DFT results

At the r2SCAN level, BaNi5InP2 in P4/mmm shows a bulk modulus K of 79 GPa.

According to r2SCAN, Au4SnSb in P1 has an unscreened free-carrier plasma energy ħω_p of 5.64 eV, a lowest bare plasma energy over all polarisations of 5.39 eV, a lowest plasmon excitation energy of 10.80 eV, a plasmonic FOM (−Re ε/Im ε) at 633 nm of 0.57, a total solar absorptance of an opaque surface of 29 % and a daylight transmission at 10 nm thickness of 20 %.

According to r2SCAN+rVV10, SrRhGe in P4/nmm has a DOS at the Fermi level of 0.46 per eV per atom.

According to r2SCAN+U, LiMgMoF6 in P-31c has a mean Li Bader volume of 2.8 Å^3, a mean Mg Bader volume of 4.6 Å^3, a mean Mo Bader volume of 12.6 Å^3 and a mean F Bader volume of 13.4 Å^3.

According to r2SCAN, Ba2Au5Ga4 in Fmmm has a number of 4p electrons per gallium atom in filled states of 2.5 and a gallium 4p band centre (filled states only, Fermi level at zero) of -3.25 eV.

At the r2SCAN level, Na2MnGeS4 in I-4 shows a theoretical energy band gap of 2.1 eV.

According to r2SCAN+rVV10, K2HgBr2F2 in I4/mmm has a valence-band separation E_v1 − E_v2 of 0.42 eV.

At the r2SCAN+rVV10 level, K3Tl2Br5 in C2/m shows a mean K Bader volume of 21.9 Å^3, a mean Tl Bader volume of 33.9 Å^3 and a mean Br Bader volume of 43.2 Å^3.

According to r2SCAN+rVV10, BiIn4SnS8 in R3m has a V_zz at the Bi nucleus of -5.05 ×10²¹ V/m², an asymmetry parameter η of the Bi EFG tensor of 0.00, an absolute value of the nuclear quadrupole coupling constant of bismuth of 51.6 MHz, a frequency of the uppermost Bi NQR line of 8.59 MHz, a V_zz at the Sn nucleus of -3.48 ×10²¹ V/m² and an asymmetry parameter η of the Sn EFG tensor of 0.00.

At the r2SCAN level, V in Fddd shows a partial DOS of V 3d states at E_F per eV and V atom of 1.07.

At the r2SCAN level, MgNi2Ge2 in I4/mmm shows a first-neighbor distance r(Ni–Ge) of 2.32 angstrom and a first-neighbor distance r(Mg–Ge) of 3.02 angstrom.

At the r2SCAN level, Sr2Sn3O8 in P63mc shows an energy above the ground-state hull of 126 meV per atom, an atomization energy per atom of 4.99 eV per atom, a mass density of 5.43 g/cm³ and a formation energy with SOC of -2.209 eV per atom.

At the r2SCAN level, La4NS3 in Cmmm shows an elastic constant C44 of 35.1 GPa, an elastic constant C55 of 83.6 GPa and an elastic constant C66 of 34.1 GPa.

At the r2SCAN level, K2Ir(IO3)6 in R-3 shows a first-neighbor distance r(I–O) of 1.80 angstrom, a first-neighbor distance r(Ir–O) of 1.99 angstrom and a first-neighbor distance r(K–O) of 2.76 angstrom.

At the r2SCAN level, the 155Gd nuclear gamma resonance (NGR) spectrum of half-Heusler GdPtSb shows a δ(Gd) relative to the SmPd3 source of 0.40 mm/s, a quadrupolar coupling constant at the Gd nucleus of -0.01 mm/s, a V_zz at the Gd nucleus of -0.028 ×10²¹ V/m² and an asymmetry parameter η of the Gd EFG tensor of 0.00.

According to r2SCAN, Bi2WO6 in Pca21 has an effective electron mass in the c direction of 0.76 m_e and an electron effective mass along [100] of 2.5 m_e.

At the r2SCAN level, Hf2ZrRh3 in P4/mmm shows a reflection dip wavelength λ_dip of 400 nm and a R_min at the reflectivity dip of 36 %.

According to r2SCAN+rVV10, BaMg2P2 in P-3m1 has a slope of E_g versus pressure of -13.2 meV/GPa, a theoretical bandgap volume deformation potential α_V of 0.74 eV, a theoretical volume deformation potential of the minimum direct band gap of 1.00 eV and a modulus of hydrostatic compression of 56.2 GPa.

At the r2SCAN+rVV10 level, ScSbSe3 in P21/m shows a ratio of bulk modulus to shear modulus of 1.93, a longitudinal acoustic velocity of 3.32 km/s, a shear wave velocity of 1.84 km/s, a Debye velocity of 2.05 km/s, a characteristic Debye temperature Θ of 205 K and a minimum phonon thermal conductivity of 0.44 W/m·K.

According to r2SCAN, Nb4SnC2Bi in P-6m2 has an imaginary part of the dielectric constant due to interband transitions at 3 eV of 13 and an imaginary part of the dielectric constant due to interband transitions at 5 eV of 13.

According to r2SCAN, CaNi4Si2 in P42/mnm has a rigidity modulus of 74.5 GPa, a Young's modulus of elasticity of 192 GPa, a Poisson's ratio of 0.29, a mass density of 5.95 g/cm³, a modulus of hydrostatic compression of 151 GPa and a universal elastic anisotropy index of 0.74.

At the r2SCAN+rVV10 level, Ta2WTe6 in C2/m shows a V_zz at the Ta nucleus of -16.4 ×10²¹ V/m², an asymmetry parameter η of the Ta EFG tensor of 0.52, an absolute value of the nuclear quadrupole coupling constant of tantalum of 1260 MHz, a frequency of the uppermost Ta NQR line of 262 MHz, a V_zz at the W nucleus of -18.1 ×10²¹ V/m² and an asymmetry parameter η of the W EFG tensor of 0.73.

According to r2SCAN, ScPTe in Pnma has a partial DOS of Sc 3d states at E_F per eV and Sc atom of 0.044, a partial DOS of P 3p states at E_F per eV and P atom of 0.054, a partial DOS of Te 5s states at E_F per eV and Te atom of 0.004 and a partial DOS of Te 5p states at E_F per eV and Te atom of 0.034.

At the r2SCAN + SOC level, glaserite-type Tl2MoO4 shows a SOC-induced valence-band spin splitting of 0.00 meV, a spin-splitting parameter α of the valence band of 0.00 eV Å, a spin splitting of the conduction band of 0.00 meV and a spin-splitting coefficient α_CB of 0.00 eV Å.

At the r2SCAN level, Y3Ir7Ga2 in R-3m shows a theoretical energy band gap of 0.0 eV.

At the r2SCAN level, Pb2NbO2(SeO3)2Br in P21 shows a number of 4p electrons per selenium atom in filled states of 2.1, a selenium 4p band centre (filled states only, valence band top at zero) of -5.03 eV, a number of 4p electrons per bromine atom in filled states of 5.4, a bromine 4p band centre (filled states only, valence band top at zero) of -1.26 eV, a number of 2p electrons per oxygen atom in filled states of 4.8 and an oxygen 2p band centre (filled states only, valence band top at zero) of -2.88 eV.

According to r2SCAN, CaAg5In in I-4m2 has a reflectance at 450 nm of 61 %, a reflectance at 550 nm of 74 %, a reflectance at 633 nm of 81 % and a reflectance at 650 nm of 82 %.

According to r2SCAN+rVV10 shifted to the HSE06 gap, Ba2InUS6 in P21/c has a theoretical onset–gap separation (E_onset − E_gap) of 0.70 eV, a direct-transition absorption onset at α = 10 × 10⁴ cm⁻¹ of 3.42 eV, a 589 nm absorption coefficient due to k-conserving transitions of 0.00 per μm and a maximum theoretical PV efficiency for a 0.5-micrometer-thick absorber (direct absorption only) of 4.7 %.

According to r2SCAN, Pd2Pt4Au in C2/m has a theoretical energy band gap of 0.0 eV.

At the r2SCAN+U level, Na2MgCo3O8 in C2/m shows a conduction-band density-of-states effective mass of 1.0 m_e, an effective density of states in the conduction band at 300 K of 2.7e+19 per cm³, a gap to the next-higher conduction band in the same spin channel of 0.28 eV, an energy separation to the opposite-spin conduction band minimum of 0.13 eV, an effective mass (holes) of 5.6 m_e and a hole density-of-states effective mass of 6.1 m_e.

According to r2SCAN, Nb2CoRh in P4/mmm has a CIE L* of 82, a CIELAB red-green coordinate a* of 0.00, a color parameter b* of 4 and a C* (CIELAB color) of 4.

At the r2SCAN level, CaRu2Si2 in I4/mmm shows an imaginary part of the dielectric constant due to interband transitions at 0.5 eV of 16, an imaginary part of the dielectric constant due to interband transitions at 0.75 eV of 30, an imaginary part of the dielectric constant due to interband transitions at 1 eV of 41, an imaginary part of the dielectric constant due to interband transitions at 1.25 eV of 31, an imaginary part of the dielectric constant due to interband transitions at 1.5 eV of 20 and an imaginary part of the dielectric constant due to interband transitions at 2 eV of 15.